First-principles data

* Pd2InHf in P4/mmm: PBEsol+DMFT maximum PM-phase persistent d-shell moment 0.015 Bohr magnetons, maximum equal-time d-shell moment 0.775 Bohr magnetons, QP mass enhancement 1.012
* RuIr3 in Pmmm: PBEsol+DMFT maximum PM-phase persistent d-shell moment 0.121 Bohr magnetons, maximum equal-time d-shell moment 1.570 Bohr magnetons, QP mass enhancement 1.060
* MgTi2Ta in Cmmm, at the lattice parameters of MgSc2Ta: PBEsol+DMFT maximum PM-phase persistent d-shell moment 0.254 Bohr magnetons, maximum equal-time d-shell moment 1.711 Bohr magnetons, QP mass enhancement 1.213
* Ti3W in Pm-3n: PBEsol+DMFT maximum PM-phase persistent d-shell moment 0.258 Bohr magnetons, maximum equal-time d-shell moment 1.645 Bohr magnetons, QP mass enhancement 1.191
* Cr2Pt3 in I4/mmm: PBEsol+DMFT maximum PM-phase persistent d-shell moment 1.145 Bohr magnetons, maximum equal-time d-shell moment 2.380 Bohr magnetons, QP mass enhancement 2.008
* TiTaWAl in P4mm: PBEsol+DMFT maximum PM-phase persistent d-shell moment 0.077 Bohr magnetons, maximum equal-time d-shell moment 1.605 Bohr magnetons, QP mass enhancement 1.041
* L10 VPt, -1% [001] uniaxial strain: PBEsol+DMFT maximum PM-phase persistent d-shell moment 0.347 Bohr magnetons, maximum equal-time d-shell moment 1.942 Bohr magnetons, QP mass enhancement 1.397
* Sc2Ni2Si in Immm: PBEsol+DMFT maximum PM-phase persistent d-shell moment 0.026 Bohr magnetons, maximum equal-time d-shell moment 0.990 Bohr magnetons, QP mass enhancement 1.065
* Fe2Co3Mn in P4mm: PBEsol+DMFT maximum PM-phase persistent d-shell moment 2.958 Bohr magnetons, maximum equal-time d-shell moment 3.297 Bohr magnetons
* RuAl3 in Pmmn: PBEsol+DMFT maximum PM-phase persistent d-shell moment 0.117 Bohr magnetons, maximum equal-time d-shell moment 1.464 Bohr magnetons, QP mass enhancement 1.109
* YScNb2Ge2 in P4mm: PBEsol+DMFT maximum PM-phase persistent d-shell moment 0.117 Bohr magnetons, maximum equal-time d-shell moment 1.725 Bohr magnetons, QP mass enhancement 1.036
* Sc2RuAl in Fm-3m: PBEsol+DMFT maximum PM-phase persistent d-shell moment 0.085 Bohr magnetons, maximum equal-time d-shell moment 1.464 Bohr magnetons, QP mass enhancement 1.055